Simulation summary

The etch step (*O)2SiF2 + HCl(g) + H2O(g) → (*O)SiClF2 + *OH + H2O(g) (HCl breaking the Si-O back bond, with H2O as the proton's relay; once the site has reacted with 1 HF) on α-cristobalite SiO2(101) with 4.9 single silanols per nm² (1.63 nm² cell) was studied in ωB97M-V//r²SCAN+rVV10 (remark: r2SCAN+rVV10 missed its lab check on barriers; a higher saddle may lie on the way; the saddle covers only a later part of the step; the saddle covers only part of the step), where its activation energy from the adsorbed state equals 0.96 eV. Randomly distributed substitutional Sn on Ir sites in Ir (No. 225) (c = 5.8/100 per lattice site) was studied in DFT-PBEsol, where its minimum interatomic distance r_min for Sn-Sn pairs equals 2.92 Å, its closest Sn···Ir contact equals 2.66 Å and its minimum interatomic distance r_min for Ir-Ir pairs equals 2.64 Å. Within LAK on r²SCAN geometries, an O atom (bonded to 1 Ga and 2 Zn at 1.81 to 1.94 Å) in a-Ga-Zn-O (cation ratio Ga:Zn = 1:1) (defect-free quenched configuration #8) (remark: such values missed their lab check; a learned potential made the glass; the sign means little, as η is near 1) is found to have a ¹⁷O NMR quadrupolar coupling parameter C_Q of 3.47 MHz. A defect pair of a substitutional La impurity at the Zr site and an O monovacancy in zircon (ZrSiO4) (charge 0, spin 1/2, about Cs symmetry, nucleus: Zr with 8 O at 2.10 to 2.28 Å, 3.64 Å from the atom with the most spin) was studied in PBEsol on HSE06 geometries (remark: this charge is never the stable one; the isotropic part is numerically unsure by about 3 MHz; the isotropic part lacks core polarization), where its a_iso(⁹¹Zr) equals -17.0 MHz. Within PBEsol on HSE06 geometries, Hf on Al's site next to Sc on Al's site in wurtzite AlN (P63mc) (charge -1, spin 1, about Cs symmetry, nucleus: Sc with 4 N at 2.09 to 2.15 Å, part of the defect, 2.79 Å from the atom with the most spin) (remark: transition-metal guests' couplings missed their lab check; the orbital term is left out, and may be large) is found to have an a_iso(⁴⁵Sc) of 5.02 MHz and a ⁴⁵Sc dipolar hyperfine coupling constant T (A∥ = a_iso + 2T) of 8.12 MHz. Sc on Hf's site next to a vacancy of O in monoclinic HfO2 (P21/c) (in its lowest form at each charge) was studied in DFT-HSE06 (remark: not checked against measurements), where its hydrostatic strain-induced shift in formation energy for charge state q = +1 at ΔV/V = -1.5%, with EF at the valence band maximum equals -21 meV, its hydrostatic strain-induced shift in formation energy for charge state q = +1 at ΔV/V = +1.5%, with EF at the valence band maximum equals 8 meV, its ΔE_form (-2% biaxial strain, (001) plane, q = +1, EF at VBM) equals -124 meV, its ΔE_form (+2% biaxial strain, (001) plane, q = +1, EF at VBM) equals -1 meV, its ΔE^f (q = +1, EF = Ev, σ ∥ [100], ε = -1%) equals -20 meV and its ΔE^f (q = +1, EF = Ev, σ ∥ [100], ε = +1%) equals 15 meV. Within PBEsol on rescaled r²SCAN geometries, a freestanding (110) thin film (t = 1.25 nm) of OsSi (No. 221) (6-layer slab at 300 K, current in the [1-10] direction) (remark: not checked against measurements) is found to have a G_ball/W of 7.66 G₀/nm, a ballistic Landauer conductance per cross-sectional area G/A of 0.476 ×10¹⁵ S/m², a ballistic conductance per unit area normalised by its bulk value of 1.01 and a σ/σ_bulk (same constant τ) of 0.473. 4H-SiC (P63mc) with Be on 6.25% of the C sites (3.0×10²¹ cm⁻³) (periodic array of neutral dopants, site beside 4 Si (quasi-cubic), at the undoped r2SCAN lattice, site symmetry 3m, no spin-orbit coupling) was studied in LAK on r²SCAN geometries (remark: not checked against measurements; another form is close in energy, and other methods may prefer it; the valence band edge is ill-defined), where its calculated mean energy of the third-lowest minority-spin impurity band in the gap (above the valence band edge) equals 1.60 eV, its calculated bottom of the third-lowest minority-spin impurity band in the gap (above the valence band edge) equals 0.85 eV, its calculated top of the third-lowest minority-spin impurity band in the gap (above the valence band edge) equals 2.33 eV, its filling of the third-lowest minority-spin impurity band in the gap equals 6.0 %, its share on Be of the third-lowest minority-spin impurity band in the gap equals 30 % and its share on Be's neighbors of the third-lowest minority-spin impurity band in the gap equals 37 %. the gas-phase dissociative ionization e⁻ + V(SMe)4 → V(SMe)3 + SMe⁺ (rearranged) + 2 e⁻ was studied in B2GP-PLYP-D3(BJ)//ωB97X-D3(BJ) (remark: not checked against measurements), where its Eth (thermochemical, 0 K) equals 11.11 eV. Within DD-PBE0 on HSE06 geometries, a defect pair of a substitutional Ca impurity at the Al site and a substitutional N impurity at the O site in alpha-Al2O3 (No. 167) (charge +1, spin 1/2, about C1 symmetry, nucleus: Al with 4 O at 1.75 to 2.13 Å and 1 N at 1.88 Å, 1.88 Å from the atom with the most spin) (remark: this charge is never the stable one) is found to have a quadrupole coupling constant CQ(²⁷Al) of 8.87 MHz and an atomic spin population (Voronoi partitioning) of -0.003 electrons. BCl3 adsorbed on amorphous Ta2O5 with 4.7 OH per nm² (coverage 0.79 per nm², intact) was studied in r²SCAN+rVV10 (remark: one small patch, and a learned potential made the glass; the surface is metastable, as it has a lower form), where its net Bader charge of the adsorbate equals -0.01 e and its VL shift upon adsorption equals 1.42 eV. interstitial Cu in organosilicate glass (SiCOH) with a CH3/Si ratio of 2/3 (q = 0, mean over supercells) was studied in DFT-r2SCAN (remark: the glass is a bond-switching model; charge or spin leaves the guest in some cells), where its E_strain of the glass (transition state of migration) equals 3.05 eV. A Ga atom (bonded to 5 O; 3.86 Å from the defect) at an O vacancy with two H 2.2 and 4.7 Å away (charge +2; as one H on metal and a hydroxyl; the missing O was bonded to 2 In, 1 Ga and 1 Zn; the metals nearest to the vacant site are Zn at 2.0 Å, Ga at 2.1 Å, In at 2.5 Å, In at 2.9 Å and Ga at 3.2 Å) in amorphous multicomponent oxide with In, Ga and Zn cations in a mole ratio of 1:2:1 was studied in HSE06 on r²SCAN geometries (remark: such values missed their lab check; a learned potential made the glass), where its ⁷¹Ga quadrupole coupling C_Q (eQV_zz/h) equals -12.6 MHz. the first transition state in the aqueous cleavage of the Si-C bond of Si(OH)2-CH2 in the ring Si(OH)2CH2(SiH2CH2) (a cluster model of SiC or SiCO) by HF (3 further explicit waters, etchant at 1 mol/L, associative path; at this point: Si-F forms and H transfer) was studied in B3LYP-D4/C-PCM, where its distance between the central Si and the leaving C equals 1.886 Å, its imag. freq. (abs. value) equals 222 cm⁻¹, its forming Si–F bond distance equals 2.207 Å and its angle between the forming bond and the leaving-group bond equals 84 °. dual cation-doped m-HfO2 (P21/c) with Y on 12.5% and Ge on 6.25% of cation sites and charge-compensating vacancies on 3.12% of O sites (zero pressure, one Hf26Y4Ge2O62 SQS) was studied in DFT-HSE06 (remark: not checked against measurements), where its shortest cell edge in the pseudocubic setting equals 5.166 Å, its intermediate pseudo-cubic cell parameter equals 5.178 Å and its long-axis lattice parameter of the pseudocubic cell equals 5.321 Å. Within DFT-r2SCAN, the Ar–vacancy complex in Pd (No. 225) (Ar in 12-fold Pd coordination) (remark: run without spin, though r2SCAN would give the crystal moments) is found to have a shortest argon-palladium distance of 2.84 Å and an Ar–vacancy distance (vacancy on the nearest ideal Pd site) of 0.00 Å.